| Compound | Symmetry | System | Functional | Remark | E$_{surf}$ [J m⁻²] |
|---|---|---|---|---|---|
| BaLaCuO$_{2}$(BO$_{3}$) | P4bm | (2 0 1) slab | DFT (r2SCAN) | may be polar | 1.05 |
| Ti(NO$_{3}$)$_{4}$ (1 0 $\bar{1}$) | P2$_{1}$/c | - | r2SCAN+rVV10 | - | 0.16 |
| MgNiAl$_{4}$ (1 0 1) | Pmma | non-spin-polarized | DFT (r2SCAN) | - | 1.15 |
| Ba2Ti2O5 | P4/mmm | (001) surface | DFT (r2SCAN) | - | 1.01 |
| Sr$_{4}$PI$_{5}$ (0 0 1) | C2/m | - | DFT (r2SCAN) | - | 0.15 |
| LaCu$_{3}$Ni$_{4}$O$_{12}$ (3 1 0) | Im$\bar{3}$ | - | DFT (r2SCAN) | - | 1.41 |
| Cu$_{7}$Ag (0 1 4) | Pmmm | - | DFT (r2SCAN) | - | 1.45 |
| skutterudite Rh$_{2}$Ge$_{3}$S$_{3}$ (10$\bar{1}$1) | - | - | DFT (r2SCAN) | may be polar | 0.97 |
| Y$_{2}$Ta$_{3}$Ge$_{4}$ (0 0 1) | P2$_{1}$/c | - | DFT (r2SCAN) | - | 1.92 |
| defect chalcopyrite HgGa$_{2}$S$_{4}$ (1 0 2) | I$\bar{4}$ | - | r2SCAN+rVV10 | - | 0.66 |
| Ti$_{3}$PdO (2 1 1) | I4/mcm | - | DFT (r2SCAN) | - | 1.97 |
| Na6CuGe2 | R-3m | (10-11) surface | DFT (r2SCAN) | - | 0.37 |
| HfTi$_{5}$C$_{4}$ (1 0 0) | C2/m | - | DFT (PBEsol) | - | 1.90 |
| AgCuCdSnSe4 | I-4 | (103) surface | r2SCAN+rVV10 | - | 0.51 |
| MnRh2O4 | Fd-3m | (331) surface | r2SCAN+U+rVV10 | - | 2.03 |
| SrPt$_{2}$As$_{2}$ (3 0 $\bar{2}$) | P2$_{1}$/c | - | DFT (r2SCAN) | - | 0.66 |